First-principles data

Hf2Ir2La (I4/mmm) by DFT (r2SCAN) → bulk modulus 138 GPa
BeHgTe2 (I-42d), (102)-oriented surface by r²SCAN+rVV10 → ionization energy 5.36 eV
Cu2NiS8Sn3 (R-3m) by r²SCAN+rVV10 → volume 19.4 Å³/atom
Bi4GeTe4 (P-3m1), (10-11)-oriented surface by r²SCAN+D4 → surface energy 0.44 J/m2
GeIr2RuSiTi2 (Cc), (010)-oriented surface by DFT (r2SCAN) → surface energy 2.14 J/m2
RuOs3 (P-6m2) by DFT (r2SCAN) → formation energy 0.00 eV/atom
CaNiGa3 (I4mm), (110) surface, no spin by DFT (r2SCAN) → surface energy 1.15 J/m2
AlReRuSi2 (I4mm) by DFT (PBEsol) → volume 13.1 Å³/atom
Ga5Pt6Tl (P-62m) by DFT (r2SCAN) → net magnetic moment 0.00 μB/atom
Mg5SiY (P4/nmm) by DFT (r2SCAN) → volume 22.1 Å³/atom
Nb2O19P3TaTi2 (P1) by DFT (r2SCAN) → net magnetic moment 0.00 μB/atom
Ca2F6Pb (P-6) by DFT (r2SCAN) → volume 13.1 Å³/atom
K2InNbO5 (Ima2) by DFT (r2SCAN) → shear modulus 17 GPa, Young's modulus 46 GPa
BeCu4S7Si2 (Cc), (010)-oriented surface by DFT (r2SCAN) → surface energy 0.44 J/m2
MoB (Pnma) by DFT (r2SCAN) → density 8.57 g/cm³, energy above competing phases 42 meV/atom, cohesive energy 6.39 eV/atom, states at Fermi level 0.52 per eV per atom; vs measured: MoB (phase not stated): density 8.65 g/cm³ (293 K)
Be3CdHgSe5 (C222_1) by DFT (r2SCAN) → density 5.73 g/cm³, energy above competing phases 51 meV/atom, cohesive energy 3.28 eV/atom